DFT results

| crystal | space group | functional | remark | heat of formation [eV atom⁻¹] | observed |
|---|---|---|---|---|---|
| Al1 B1 Ga1 N3 | Amm2 | DFT-PBEsol | doubtful: it includes the strain energy of another functional's geometry | -0.50 | - |
| C1 In1 Nb1 S1 | R3m | optB88-vdW | doubtful: it includes the strain energy of another functional's geometry | -0.32 | - |
| Mg3 O1 Sn1 | Pm-3m | DFT-PBE | - | -1.03 | - |
| O3 Si1 Sn1 | Pm-3m | DFT-r2SCAN | - | -1.88 | - |
| Hf2 O8 Si1 Ti1 | Pm | DFT (LDA) | doubtful: it includes the strain energy of another functional's geometry | -3.42 | - |
| Cd1 N2 | I4/mmm | DFT-PBEsol | - | 0.39 | - |
| Cd2FeNi3O8 | R-3m | PBE+U | - | -1.22 | - |
| FeB-type HfSi | Pnma | SevenNet-l3i5 (machine-learned potential) | - | -0.83 | formation enthalpy = -142.26 kJ/mol |